First-principles data

r2SCAN meta-GGA gives an O atom (bonded to 3 In; 3.70 Å from the defect) at an O vacancy (charge 0; the missing O was bonded to 3 In; nearest metals In at 1.7 Å, In at 2.0 Å, In at 2.6 Å, Zn at 3.3 Å and In at 3.6 Å) in a-InGaZnO (In:Ga:Zn = 3:1:1) (remark: such values missed their lab check; a learned potential made the glass) a ¹⁷O quadrupole coupling constant (C_Q) of 4.54 MHz and an EFG asymmetry parameter η of 0.64. HSE06 on r2SCAN geometries gives an O atom (bonded to 2 In, 1 Ga and 1 Zn; 3.47 Å from the defect) at an O vacancy holding one H (charge -1; as H on metal; the missing O was bonded to 2 In and 1 Ga; nearest metals Ga at 1.9 Å, In at 2.0 Å, In at 2.2 Å, Zn at 3.3 Å and Zn at 3.4 Å) in a-InGaZnO4 (low density, 4.75 g/cc) (remark: such values missed their lab check; a learned potential made the glass; the structure isn't a minimum in HSE06; metals trap two of the electrons, and in HSE06 such forms are almost never as stable as charge +1) a ¹⁷O quadrupole coupling constant (C_Q) of -3.73 MHz. HSE06 on r2SCAN geometries predicts that an O atom (bonded to 3 Ga; 2.92 Å from the defect) at an O vacancy (charge 0; the missing O was bonded to 2 In, 1 Ga and 1 Zn; nearest metals Ga at 1.5 Å, In at 1.9 Å, Zn at 2.0 Å, In at 2.6 Å and Ga at 3.0 Å) in a-InGaZnO (In:Ga:Zn = 3:1:2) (remark: such values missed their lab check; a learned potential made the glass) has a ¹⁷O quadrupole coupling constant (C_Q) of 5.97 MHz. r2SCAN meta-GGA gives an O atom (bonded to 3 In and 1 Zn at 2.05 to 2.18 Å) in amorphous In-Ga-Zn oxide (In:Ga:Zn = 5:1:6) (defect-free, quenched sample 1) (remark: such values missed their lab check; a learned potential made the glass) a ¹⁷O quadrupole coupling constant (C_Q) of -1.75 MHz and an EFG asymmetry parameter η of 0.78. r2SCAN meta-GGA predicts that an O atom (bonded to 4 In; 2.86 Å from the defect) at an O vacancy holding two H (charge +2; as one H on metal and a hydroxyl; the missing O was bonded to 2 In and 2 Zn; nearest metals Zn at 1.9 Å, In at 2.2 Å, In at 2.2 Å, Zn at 2.6 Å and Zn at 3.5 Å) in a-InGaZnO (In:Ga:Zn = 2:1:1) (remark: such values missed their lab check; a learned potential made the glass; the sign means little, as η is near 1) has a ¹⁷O quadrupole coupling constant (C_Q) of 2.06 MHz and an EFG asymmetry parameter η of 1. LAK on r2SCAN geometries gives an O atom (bonded to 3 Ga; 3.15 Å from the defect) at an O vacancy (charge +2; the missing O was bonded to 3 Ga; nearest metals Ga at 2.4 Å, Ga at 2.5 Å, Ga at 2.6 Å, Ga at 3.5 Å and Ga at 3.5 Å) in amorphous Ga2O3 (remark: such values missed their lab check; a learned potential made the glass; includes a lasting rearrangement of the glass) a ¹⁷O quadrupole coupling constant (C_Q) of 5.87 MHz. LAK on r2SCAN geometries gives an O atom (bonded to 2 Ga and 1 Zn; to 1 Ga and 2 Zn without the defect; 2.02 Å from the defect) at an O vacancy holding one H (charge +1; as H on metal; the missing O was bonded to 2 Ga and 1 Zn; nearest metals Zn at 1.9 Å, Ga at 2.1 Å, Ga at 2.2 Å, Ga at 3.2 Å and Zn at 3.2 Å) in gallium zinc oxide (amorphous, 1 Ga per 1 Zn) (remark: such values missed their lab check; a learned potential made the glass; the sign means little, as η is near 1) a ¹⁷O quadrupole coupling constant (C_Q) of 3.42 MHz. LAK on r2SCAN geometries gives an O atom (bonded to 1 In, 1 Ga and 1 Zn at 1.87 to 2.03 Å) in a-InGaZnO (In:Ga:Zn = 1:2:1) (non-defective cell, melt-quench realization 3) (remark: such values missed their lab check; a learned potential made the glass) a ¹⁷O quadrupole coupling constant (C_Q) of 4.25 MHz. LAK on r2SCAN geometries gives an O atom (bonded to 3 In and 1 Ga; 2.71 Å from the defect) at an O vacancy holding two H (charge 0; as two H on metals; the missing O was bonded to 3 In; nearest metals In at 1.9 Å, In at 2.1 Å, In at 2.1 Å, In at 3.7 Å and In at 3.7 Å) in indium gallium oxide (amorphous, 3 In per 1 Ga) (remark: such values missed their lab check; a learned potential made the glass) a ¹⁷O quadrupole coupling constant (C_Q) of 2.48 MHz. r2SCAN meta-GGA predicts that an O atom (bonded to 1 In and 2 Ga at 1.85 to 2.11 Å) (the lower in coupling of 2 such) in indium gallium oxide (amorphous, 1 In per 5 Ga) (non-defective cell, melt-quench realization 2) (remark: such values missed their lab check; a learned potential made the glass) has a ¹⁷O quadrupole coupling constant (C_Q) of 4.98 MHz and an EFG asymmetry parameter η of 0.38. HSE06 on r2SCAN geometries gives an O atom (bonded to 3 In; 3.22 Å from the defect) at an O vacancy (charge 0; the missing O was bonded to 1 In and 2 Ga; nearest metals Ga at 1.2 Å, In at 1.9 Å, Ga at 2.1 Å, Ga at 3.3 Å and Zn at 3.4 Å) in a-InGaZnO (In:Ga:Zn = 2:1:2) (remark: such values missed their lab check; a learned potential made the glass; it may ionize in a larger cell) a ¹⁷O quadrupole coupling constant (C_Q) of 5.04 MHz. r2SCAN meta-GGA predicts that an O atom (bonded to 1 Ga and 3 Zn; 3.83 Å from the defect) at interstitial H (charge -1; as a hydroxyl; nearest metals Zn at 2.4 Å, Zn at 2.4 Å, Zn at 2.6 Å, Ga at 2.7 Å and Ga at 2.8 Å) in a-InGaZnO (In:Ga:Zn = 1:3:6) (remark: such values missed their lab check; a learned potential made the glass; metals trap two of the electrons, and in HSE06 such forms are almost never as stable as charge +1; includes a lasting rearrangement of the glass) has a ¹⁷O quadrupole coupling constant (C_Q) of 2.31 MHz and an EFG asymmetry parameter η of 0.57.